First-principles data

MoPd2 [Cmcm] by DFT-PBEsol → density of states within about 0.2 eV of the Fermi energy 0.545 states/eV per atom
NaAg3HfTe4 [P-43m], +0.8% uniaxial strain along [001] by SevenNet-0 (machine-learned potential) → E_strained − E_unstrained 0.107 meV per atom, uniaxial stress (+ tensile, − compressive) 0.134 GPa
SbGaS2Se [Cmc21] by HSE06+D3(BJ) → strong-absorption edge at α = 10 × 10⁴ cm⁻¹ 2.787 eV, spectral reflectance at 589 nm 27.25 %, real part of the complex refractive index at 589 nm 3.184, absorption index k at 589 nm 0.000, real part of the complex refractive index at 193 nm 1.763, absorption index k at 193 nm 2.080
Nb2MoWS10 [P-4m2] by mBEEF (remark: doubtful) → density of states within about 0.4 eV of the Fermi energy 0.376 states/eV per atom
MgCu5Sn [No. 123] by PET-OMat-S (machine-learned potential) → E_f 0.0 eV atom⁻¹
Fe5Co6Ga [No. 71] by MACE-MPA-0 (machine-learned potential) → lowest zone-center optical phonon frequency (negative if imaginary) 121.6 cm⁻¹
YTi4Mn5 [No. 123] by PET-OMat-S (machine-learned potential) → GH 42.09 GPa, VRH Young's modulus 109.8 GPa, C11 184.2 GPa, C12 57.59 GPa, C13 64.01 GPa, C33 120.1 GPa
WSn2S4Se2 [No. 187], on the lattice of WMo2S4Se2 by rev-vdW-DF2 → density of states within about 0.2 eV of the Fermi energy 0.296 states/eV per atom
La2MoWN6 [No. 146] by DFT (LDA) (remark: doubtful: it includes the strain energy of another functional's geometry) → E_f -1.3 eV atom⁻¹
Na2SrBe2F8 [No. 166], +3.6% shear strain between [11-20] and [1-100] by DFT-r2SCAN (remark: doubtful) → directionally averaged hole effective mass (harmonic mean) 4.946 m_0
Ba3In2Bi4 [No. 12], +1% uniaxial strain along [001] by DFT-r2SCAN → volume 39 A^3/atom
Eu2InBi5 [No. 139] by DFT-PBEsol (remark: not the ground state) → volume 29 A^3/atom